Computed values

A B atom occupying a P lattice site in GaP (gallium phosphide) (net charge -2 e) was studied in HSE06, where its shortest B–Ga distance around B (×4) equals 2.07 Å and its spring constant along the B–Ga axis for each of the 4 nearest Ga atoms equals 8.4 eV/Å².